Computed values

Q: What does vdW-DF3-opt1 give for ZrTe in P4/nmm?
A: The lowest optical phonon at the zone centre (negative if imaginary) is 65.49 cm⁻¹.

Task: estimate the PBEsol result for hexagonal C2Nb4PSn in P-6m2.
Answer: lowest optical phonon at the zone centre (negative if imaginary) 86.64 cm⁻¹, resistivity from phonons at 300 K (in the basal plane) 16.34 μΩ cm, resistivity from phonons at 300 K (along c) 43.68 μΩ cm, electron-phonon coupling constant λ 0.435 and electrons' mean free path at 300 K 6.412 nm

Task: estimate the PET-OMAD-S (machine-learned potential) result for trigonal ordered Nb0.5Ta0.5SiC2 in P3m1 (uniaxial strain ∥ [11-20]: -2.4%).
Answer: lowest optical phonon at the zone centre (negative if imaginary) 66.20 cm⁻¹

Task: estimate the MACE-MPA-0 (machine-learned potential) result for tetragonal ordered Mg0.5Zn0.5O in I4_1/amd.
Answer: lowest optical phonon at the zone centre (negative if imaginary) 150.2 cm⁻¹

Task: estimate the MACE-MPA-0 (machine-learned potential) result for rhombohedral Ag2O6SnTe in R3.
Answer: lowest optical phonon at the zone centre (negative if imaginary) 63.19 cm⁻¹

Task: estimate the HSE06 result for Hf2AlC MAX phase in P63/mmc.
Answer: lowest optical phonon at the zone centre (negative if imaginary) 54.64 cm⁻¹

Task: estimate the optPBE-vdW result for Kr in Pm-3n (at 3 GPa).
Answer: lowest optical phonon at the zone centre (negative if imaginary) 35.07 cm⁻¹

Q: What does HSE06 give for TiSi2-type titanium digermanide ((001) in-plane biaxial strain of +0.5%)?
A: The lowest optical phonon at the zone centre (negative if imaginary) is 93.65 cm⁻¹.

Task: estimate the PBEsol result for Ga3Ge in Fm-3m.
Answer: lowest optical phonon at the zone centre (negative if imaginary) 92.65 cm⁻¹

Q: What does r²SCAN give for tetragonal GaMgTaZn in I-4m2?
A: The lowest optical phonon at the zone centre (negative if imaginary) is 113.8 cm⁻¹.

Q: What does PBEsol give for BeZn3S2Se2 in Cmm2 (+1% biaxial strain in the (001) plane)?
A: The lowest optical phonon at the zone centre (negative if imaginary) is 78.95 cm⁻¹, the mean electronic relative permittivity is 6.464 and the long-wavelength refractive index (mean over directions) is 2.542.

Task: estimate the PET-MAD-S 1.6 (machine-learned potential) result for orthorhombic CNVW3 in Imm2 ((010) in-plane biaxial strain of -1.5%).
Answer: lowest optical phonon at the zone centre (negative if imaginary) 105.5 cm⁻¹

Q: What does PBEsol give for spinel magnesium orthosilicate ((110) in-plane biaxial strain of +2%)?
A: The lowest optical phonon at the zone centre (negative if imaginary) is 181.9 cm⁻¹, the mean electronic relative permittivity is 3.136 and the long-wavelength refractive index (mean over directions) is 1.771.
Experiment gives unstrained Mg2SiO4 (forsterite) a refractive index of 1.65 (at 589 nm, mean of principal indices).

Task: estimate the r²SCAN result for tetragonal CeCoGe3 in I4mm (+1% uniaxial deformation along [100], cell otherwise fixed).
Answer: lowest optical phonon at the zone centre (negative if imaginary) 100.2 cm⁻¹

Task: estimate the PBEsol result for ilmenite-type zinc metatitanate ((0001) in-plane biaxial strain of -1.2%).
Answer: lowest optical phonon at the zone centre (negative if imaginary) 139.4 cm⁻¹, mean electronic relative permittivity 5.883, long-wavelength refractive index (mean over directions) 2.425 and birefringence (extraordinary less ordinary index) -0.212

Q: What does r²SCAN give for rhombohedral SnV in R-3m (with the lattice vectors of SiSn)?
A: The lowest optical phonon at the zone centre (negative if imaginary) is -104.1 cm⁻¹.

Q: What does r²SCAN give for ReB2-type ruthenium diboride (uniaxial strain ∥ [0001]: -1%)?
A: The lowest optical phonon at the zone centre (negative if imaginary) is 180.3 cm⁻¹.

Task: estimate the BEEF-vdW result for tetragonal IrRuSc2 in P4/mmm.
Answer: lowest optical phonon at the zone centre (negative if imaginary) 127.4 cm⁻¹

Task: estimate the PET-MAD-S 1.6 (machine-learned potential) result for CdZn2SSe2 in Cm.
Answer: lowest optical phonon at the zone centre (negative if imaginary) 54.46 cm⁻¹, mean lattice thermal conductivity at 300 K 7.529 W/(m K) and mean lattice thermal conductivity at 300 K with a single isotope of each element 7.735 W/(m K)

Q: What does SOGGA give for tetragonal CuPtW2 in P4/mmm?
A: The lowest optical phonon at the zone centre (negative if imaginary) is 111.0 cm⁻¹.

Task: estimate the PET-OMat-S (machine-learned potential) result for hexagonal Al3IrPd2Y3 in P-62m.
Answer: lowest optical phonon at the zone centre (negative if imaginary) 86.66 cm⁻¹

Q: What does SevenNet-0 (machine-learned potential) give for monoclinic Ir10MoTa in C2/m?
A: The lowest optical phonon at the zone centre (negative if imaginary) is 42.79 cm⁻¹.

Task: estimate the PET-OMat-S (machine-learned potential) result for tetragonal LiPtTi4 in P4/mmm ((110) in-plane biaxial strain of -2.4%).
Answer: lowest optical phonon at the zone centre (negative if imaginary) 101.7 cm⁻¹

Task: estimate the HSE06 result for MgCd2ZnTe4 in R3m.
Answer: lowest optical phonon at the zone centre (negative if imaginary) 26.66 cm⁻¹